First-principles data

PBEsol predicts that Cd5SSeTe3 in R3m has a V/N of 31.0 Å^3/atom.
PBEsol gives YIrGe2 in Cmcm (on the lattice of YCoGe2) a DOS within ~0.2 eV of E_F of 0.417 states/eV per atom.
DSH predicts that monoclinic C5H8N4O4 in Cc, #9 (at 6 GPa) has a theoretical VBM–CBM gap of 6.59 eV.
PBEsol gives orthorhombic RhTa in Pmma, #51 an E_form of -0.44 eV per atom.
r2SCAN predicts that MnRh2In in P4/mmm (+1% biaxial strain in the (001) plane) has a V/N of 15.4 Å^3/atom.
r2SCAN gives TiCo2PtAl2 in Amm2 (on the lattice of TiCo2NiAl2) a DOS within ~0.2 eV of E_F of 0.293 states/eV per atom, a spin polarization near the Fermi level of 75.84 % and a maximum site-projected spin moment of 1.109 μ_B.
BEEF-vdW gives orthorhombic AsPSi2 in Amm2, #38 (remark: doubtful: it includes the strain energy of another functional's geometry) an E_form of 0.12 eV per atom.
vdW-DF3-opt1 predicts that Mg2In2S3Te2 in P-3m1 (remark: doubtful: it includes the strain energy of another functional's geometry) has an E_form of -0.89 eV per atom.
PBEsol gives L10 FeNi in P4/mmm, #123 (+1.5% uniaxial strain along [110]) a magnetic moment of 1.58 μ_B/atom. Experiment gives unstrained Fe0.5Ni0.5 (alloy, Fm-3m) a saturation moment per atom of 1.56 μB (single crystal, 300 K, disordered, volume magnetization).
r2SCAN predicts that monoclinic PSe5Zr4 in C2/m, #12 (+0.8% biaxial strain in the (001) plane) has a distance from Se to its farthest first-shell neighbor of 2.802 Å and a perpendicular strain ε_⊥ along the (001) normal of -0.471 %.
HSE06 predicts that Ga2S2Te in I41md (-3% biaxial strain in the (110) plane) has a cell parameter a of 7.117 Å, a cell length c of 9.945 Å, a volumetric mass density of 4.373 g/cm^3, a mean nearest-neighbour distance of 2.334 Å, a minimum distance from Ga to its nearest neighbors of 2.278 Å and a distance from Ga to its farthest first-shell neighbor of 2.558 Å.
HSE06 predicts that tetragonal Ca6O2SiSn in P4/mmm, #123 has a theoretical VBM–CBM gap of 0.42 eV.